{"compound": "aqueous equilibrium H2P2O7²⁻ ⇌ HP2O7³⁻ + H⁺", "system": "ligand, in any protonation state: pyrophosphate", "method": "ωB97M-V/SMD//B3LYP-D4 with 12 explicit outer waters", "remark": "the method's mean absolute error on like measurements is 1.1 log units", "pKa at 25 °C": 6.2, "standard Gibbs energy of reaction at 25 °C [kJ/mol]": 35.4}
{"compound": "gas-phase dissociative electron attachment e⁻ + EtNH2 → CH2NH2⁻ + CH3", "system": "parent molecule: ethylamine", "method": "B2GP-PLYP-D3(BJ)//ωB97X-D3(BJ)", "remark": "not checked against measurements", "thermochemical threshold energy at 0 K [eV]": 4.00}
{"compound": "polar orthorhombic (Pca21) Hf0.5Zr0.5O2 with Ca on 3.12% of the cation sites and compensating vacancies on 1.56% of the O sites", "system": "(111) film at +1% biaxial strain, one quasi-random Zr16Hf15CaO63 cell, single domain, axis 1 the long one and 3 along the polarization as counted from fluorite", "method": "r²SCAN+rVV10", "remark": "not checked against measurements", "elastic constant C44 [GPa]": 84, "elastic constant C55 [GPa]": 78, "elastic constant C66 [GPa]": 113}
{"compound": "aqueous Si(OH)2F-CH2SiH3 + HF2⁻ reaction (Si-C bond broken, SiC or SiCO cluster model)", "system": "3 additional explicit waters, etchant concentration 1 mol/L, associative mechanism, alternative to the lowest-energy path located", "method": "r²SCAN-D4/SMD//B3LYP-D4", "remark": "this method missed its lab check", "Gibbs energy barrier at 25 °C (largest rise from the reactants or any minimum reached first) [kJ/mol]": 123.7}
{"compound": "amorphous Al2O3 with 7.2 OH per nm²", "system": "C atom (bonded to 3 H and C) of intact adsorbed BuOH, coverage 0.90 per nm²", "method": "r²SCAN ΔSCF on r²SCAN+rVV10 geometries", "remark": "not checked against measurements; one small patch, and a learned potential made the glass; the surface is metastable, as it has a lower form", "core-level C 1s binding-energy shift (relative to C bonded to 3 H and C in gaseous BuOH) [eV]": -0.33, "initial-state part of the C 1s shift (relative to C bonded to 3 H and C in gaseous BuOH) [eV]": 0.56, "final-state (screening) part of the C 1s shift (relative to C bonded to 3 H and C in gaseous BuOH) [eV]": -0.89}
{"compound": "interstitial H in loosely packed, low-density amorphous InGaZnO4 (5.24 g/cm³)", "system": "site-averaged value", "method": "HISS", "remark": "a learned potential made the glass; not checked against measurements", "transition level below conduction band (+1/-1, counting only the hydride at -1) [eV]": -0.43}
{"compound": "Mo(110) with 0.9 F per nm² on its terrace", "system": "etch step *MoF3 + *F → MoF4(g) (the Mo is an adatom, and takes F from the terrace), 1.12 nm² cell", "method": "r²SCAN+rVV10", "remark": "not checked against measurements; the path was followed in a higher electronic state", "reaction energy (to the adsorbed products, before desorption) [eV]": 0.02}
{"compound": "gaseous Al(SH)2⁻", "system": "anion of: bis(sulfanyl)aluminium", "method": "ωB97M-V//ωB97X-D3(BJ)", "ground-state spin multiplicity": 1}
{"compound": "rock salt magnesium oxide", "system": "Na_Mg-V_Mg, ground-state structure at each charge state q", "method": "hybrid DFT (HSE06)", "remark": "the supercell may bias an open shell's anisotropy; not checked against measurements", "slope of the formation energy with tensile biaxial strain in the (001) plane (charge +1, Fermi level at the valence band top, minimum over orientations) [meV/%]": -123, "slope of the formation energy with tensile biaxial strain in the (001) plane (charge +1, Fermi level at the valence band top, maximum over orientations) [meV/%]": -108, "slope of the formation energy with tensile strain under uniaxial stress along [110] (charge +1, Fermi level at the valence band top, minimum over orientations) [meV/%]": -61, "slope of the formation energy with tensile strain under uniaxial stress along [110] (charge +1, Fermi level at the valence band top, maximum over orientations) [meV/%]": -43}
{"compound": "amorphous In-Ga-Zn oxide (In:Ga:Zn = 1:3:2)", "system": "Zn atom (bonded to 4 O; to 5 O without the defect; 2.32 Å from the defect) at an O vacancy holding one H (charge -1; as H on metal; the missing O was bonded to 1 In, 1 Ga and 2 Zn; nearest metals Zn at 1.4 Å, Ga at 1.6 Å, Zn at 2.3 Å, In at 2.4 Å and Ga at 3.4 Å)", "method": "HSE06 on r²SCAN geometries", "remark": "such values missed their lab check; a learned potential made the glass; it may ionize in a larger cell; metals trap two of the electrons, and in HSE06 such forms are almost never as stable as charge +1", "quadrupole coupling C_Q of ⁶⁷Zn [MHz]": 27.8}
{"compound": "K–Ca pair (neutral atoms, isolated)", "system": "lowest-energy electronic solution found, vs. two non-interacting atoms", "method": "scalar-relativistic ωB97M-V", "remark": "not checked against measurements", "interaction energy (1.1 Å apart) [eV]": 69.07, "interaction energy (1.2 Å apart) [eV]": 49.31, "interaction energy (1.3 Å apart) [eV]": 35.73, "interaction energy (1.4 Å apart) [eV]": 26.12, "interaction energy (1.5 Å apart) [eV]": 19.20, "interaction energy (1.6 Å apart) [eV]": 14.24}
{"compound": "(2×1)-reconstructed Si(100) surface with each dimer atom capped by one F", "system": "Si atom (in Cl2HSi; bonded to H and 2 Cl, and to F of the surface) of reacted SiHCl3 (split into Cl2FHSi (with F from the slab, with no bond to the surface) and Cl (on Si)), adsorbed at a surface density of 0.85 × 10¹⁴ per cm²", "method": "r²SCAN ΔSCF on r²SCAN+rVV10 geometries", "remark": "its lab check passed, but had no case like this; other products may be lower", "core-level Si 2p3/2 binding energy (from the vacuum level of the adsorbate-free surface, calibrated to one measured line) [eV]": 109.01, "core-level Si 2p3/2 binding-energy shift (relative to the substrate's own line) [eV]": 3.47, "initial-state part of the Si 2p3/2 shift (relative to the substrate's own line) [eV]": 1.12, "final-state (screening) part of the Si 2p3/2 shift (relative to the substrate's own line) [eV]": 2.35}
{"compound": "gaseous Al(Me-amd)⁻", "system": "doublet, anion of: (N,N'-dimethylacetamidinato)aluminium", "method": "ωB97X-D3(BJ)", "remark": "the ion is at best metastable", "zero-point energy [eV]": 3.499}
{"compound": "the aqueous equilibrium [FeF3(H2O)3]⁻ ⇌ [FeF3(OH)(H2O)2]²⁻ + H⁺", "method": "PBE0-D3(BJ)/SMD//B3LYP-D4 with 12 explicit outer waters", "remark": "the same calculation in ωB97M-V/SMD missed its lab check; the method's mean absolute error on like measurements is 2.2 log units", "pKa at 25 °C": 13.3}
{"compound": "Ag(111) + 1.2 I/nm² (adsorbed on the bare surface)", "system": "reaction I(g) → I(surface), 0.86 nm^2 surface supercell", "method": "r²SCAN+rVV10", "remark": "this method missed its lab check", "mean reaction energy (from zero up to this coverage) [eV]": -2.88}
{"compound": "bare Ru(0001) surface", "system": "reaction RuO4 → RuO3* + O* at a full inhibitor layer of N,N-dimethylaniline (bound by PhNMe2 → C8H10N* + ½ H2; 1.9 per nm²), A = 1.57 nm², P = 10 Pa", "method": "transition-state theory on optB88-vdW//r²SCAN+rVV10", "remark": "not checked against measurements; from a constrained structure, not a true saddle; its electronic state is in doubt; other bonds change too; the inhibitors move aside, over an unknown barrier; with estimated vibrations", "log10 of the reverse rate constant in s⁻¹ (250 °C)": -0.5}
{"compound": "bare Cu(111) surface", "system": "tricarbonyl(trimethylenemethane)ruthenium adsorbed on a full inhibitor layer of pyridine (bound by pyridine → C5H4N* + ½ H2; 4.7 per nm²), A = 1.48 nm², P = 10 Pa", "method": "transition-state theory on r²SCAN+rVV10", "remark": "not checked against measurements; with estimated vibrations", "log10 of the equilibrium fractional coverage by the intact molecule, ignoring reactions (250 °C)": -9.6}
{"compound": "amorphous In-Ga-Zn oxide (In:Ga:Zn = 5:1:6)", "system": "O atom (bonded to 2 In, 1 Ga and 1 Zn; 3.16 Å from the defect) at an O vacancy holding one H (charge -1; as H on metal; the missing O was bonded to 3 In; nearest metals In at 1.9 Å, In at 2.2 Å, In at 2.4 Å, In at 2.5 Å and Ga at 3.6 Å)", "method": "DFT (r2SCAN)", "remark": "not checked against measurements; a learned potential made the glass; it may ionize in a larger cell; metals trap two of the electrons, and in HSE06 such forms are almost never as stable as charge +1; includes a lasting rearrangement of the glass; without the cell's charged background, about 0.2 eV higher per unit of positive charge; with the core hole its sign may differ", "initial-state O 1s binding-energy shift (relative to its element's mean in the defect-free film) [eV]": 0.36, "initial-state O 1s binding-energy shift (relative to the same atom without the defect) [eV]": -0.28}
{"compound": "Pca2₁ HfO2 with 6.25% Sm on cation sites, compensated by vacancies on 1.56% of O sites", "system": "stress-free boundary conditions, one quasirandom Hf30Sm2O63 simulation cell, whole-cell polarization switching that swaps polar and spacer layers", "method": "DFT (r2SCAN)", "remark": "the same calculation in r2SCAN+rVV10 missed its lab check; another path to the same state is lower; real films switch at far lower fields", "intrinsic coercive field from the path's steepest slope (forward) [MV/cm]": 12.9, "intrinsic coercive field from the path's steepest slope (backward) [MV/cm]": 10.4}
{"compound": "TiO2 (anatase)", "system": "(100) film at -3% biaxial strain, space group Imma, the ideal anatase cell's axes", "method": "DFT (PBEsol)", "remark": "the same calculation in r2SCAN+rVV10 missed its lab check; its symmetry isn't settled; r2SCAN+rVV10 missed a lab check of how strain shifts anatase's soft mode", "soft-mode frequency along a [cm-1]": 145, "soft-mode frequency along b [cm-1]": 286, "soft-mode frequency along c [cm-1]": 365, "soft-mode share of the ionic permittivity along a": 0.93, "soft-mode share of the ionic permittivity along b": 0.58, "soft-mode share of the ionic permittivity along c": 0.98}
{"compound": "bare NiAl (110) substrate", "system": "O atom (bonded to C and Al, and to Al of the surface) of intact adsorbed AlMe2(OiPr), adsorbed at a surface density of 1.08 × 10¹⁴ per cm²", "method": "PBEsol ΔSCF on r²SCAN+rVV10 geometries", "remark": "its lab check passed, but had no case like this", "core-level O 1s binding energy (from the Fermi level, calibrated to one measured line) [eV]": 531.67}
{"compound": "gallium arsenide (GaAs)", "space_group": "F-43m", "system": "O_As at the As core of the 30° Shockley partial dislocation, Burgers vector 1/6⟨112⟩, line along ⟨110⟩, glide plane (111), core structure: glide set, with its core atoms paired along the line, one defect per 16.0 Å of line", "method": "dielectric-dependent r²SCAN hybrid on r²SCAN geometries", "remark": "the same calculation in r2SCAN missed its lab check in Si; includes the potential of a charged line, which depends on the cell", "binding energy to the dislocation (positive if they attract, Fermi level at mid-gap, charge -1 at the core and +1 in the bulk) [eV]": 1.81}
{"compound": "amorphous HfO2 with 6.7 OH per nm²", "system": "reaction [C5H7O2]* + Hf(OtBu)4 → OtBu* + [C5H7O2]Hf(OtBu)3* (Hf(OtBu)4 = tetrakis(tert-butoxo)hafnium) at a full inhibitor layer of acetylacetone (enol) (bound by Hacac + OH* → C5H7O2* + H2O; 3.3 per nm²), less one molecule per cell,, 1.19 nm² cell, gas at 10 Pa", "method": "transition-state theory on rev-vdW-DF2//r²SCAN+rVV10", "remark": "not checked against measurements; an unconfirmed saddle; crowded by its periodic images; one patch of a glass that a learned potential made; with estimated vibrations", "log10 of the rate constant of the reaction from the adsorbed state in s⁻¹ (250 °C)": -9.3}
{"compound": "gas-phase dissociation SbCl2(NHMe) → SbCl2 + NHMe", "method": "B2GP-PLYP-D3(BJ)//ωB97X-D3(BJ)", "remark": "not checked against measurements", "bond dissociation energy at 0 K [eV]": 2.65}